Computed values

With HSE06 on r2SCAN geometries, we obtain for a Ga atom (bonded to 4 O; 3.82 Å from the defect) at interstitial H (charge -1; as H on metal; nearest metals In at 1.8 Å, Ga at 2.8 Å, In at 3.1 Å, In at 3.1 Å and Zn at 3.2 Å) in a-InGaZnO₄ (low density, 4.75 g/cc) (remark: such values missed their lab check; a learned potential made the glass; usually not the lowest form at this charge) a ⁷¹Ga C_Q of -11.5 MHz.

With ωB97M-V//ωB97X-D3(BJ), we obtain for the gas-phase dissociative electron attachment e⁻ + PhCN → Ph⁻ + CN (parent molecule: benzonitrile) (remark: not checked against measurements) an Eth (thermochemical, 0 K) of 4.90 eV.

With transition-state theory on rev-vdW-DF2//r2SCAN+rVV10, we obtain for HfCl4 adsorbed on a full inhibitor layer of butylphosphonic acid (bound by BuPO3H2 + OH* → PC4H10O3* + H2O; 3.4 per nm²), less one molecule per cell, on amorphous SiO2 with 4.1 OH per nm² (1.45 nm² cell) (remark: not checked against measurements; one patch of a glass that a learned potential made; the slab has a lower form; with estimated vibrations) an Arrhenius Ea for molecular desorption at 250 °C of 2.00 eV, a log10 of the rate coefficient for molecular desorption in s⁻¹ at 150 °C of -5.8, a log10 of the rate coefficient for molecular desorption in s⁻¹ at 250 °C of -1.3 and a log10 of the rate coefficient for molecular desorption in s⁻¹ at 350 °C of 1.8.

With HSE06, we obtain for a vacancy–germanium defect pair (VN–GeSi) in beta-silicon nitride (charge -2, spin 1/2, on the N site with 3 Si at a mean 1.74 Å, about Cs symmetry, nucleus: N with 2 Si at 1.66 to 1.67 Å and 1 Ge at 2.15 Å, 2.15 Å from the atom with the most spin, mean of 2 alike) a ¹⁴N A-tensor eigenvalue of smallest magnitude of 34.4 MHz, a ¹⁴N principal hyperfine coupling constant (middle by magnitude) of 34.4 MHz, a ¹⁴N hyperfine A-tensor eigenvalue with the largest absolute value of 46.2 MHz and a part of the ¹⁴N hyperfine constant a_iso due to core-electron spin polarization of -3.24 MHz.

With rev-vdW-DF2, we obtain for the fragmentation of adsorbed Ta(CH₃)F₄ into TaF₄ and CH₃ adspecies on Al-terminated Al₃Ta(110) (remark: this method missed its lab check) an activation barrier relative to the adsorbed reactant of 0.26 eV.

Calculations on SiH₃SiH₂SiH₂ adsorbed on the silicon-terminated (112) face of tetragonal MoSi₂ already carrying 16.9 silicon adatoms per square nanometer (simulation cell of 1.24 nm² in the surface plane) with rev-vdW-DF2 (remark: this method missed its lab check on clean surfaces; the surface itself rearranges; the layer rearranges into a lower form than its reference; the layer has a lower arrangement that the search missed) yield a formation energy (reference species: SiH₄(g), H₂(g)) of -1.07 eV and a change in E_ads with respect to the pristine surface (positive = less strongly bound) of -0.04 eV.

With CCSD(T)//ωB97X-D3(BJ), we obtain for the gas-phase dissociation toluene → CH2Ph + H (remark: not checked against measurements) a D_0 of 3.85 eV.

With r2SCAN, we obtain for arsenic replacing indium (AsIn) in indium phosphide (InP) (in the q = +2 charge state) (remark: such values missed their lab check, which had only other elements; one k-point can split like atoms by about 0.3 eV) a mean initial-state P 2p binding energy shift of 4 atoms at 2.4 Å from the defect centre, relative to the pristine crystal of 1.36 eV and a mean initial-state In 3d binding energy shift of 11 atoms at 4.2 Å from the defect centre, relative to the pristine crystal of 0.60 eV.